Calculated properties

[BLYP] Zn3Se2S in Imm2, orthorhombic: energy of formation = -0.83 eV per atom